DFT results

FeNi in C2/m | r2SCAN | L*: 83 | CIELAB a*: 1 | CIELAB b* (+ yellow, − blue): 3 | CIE 1976 a,b chroma: 3
Sc5MnPt6 in Immm | r2SCAN | density of states at the Fermi energy: 0.49 per eV per atom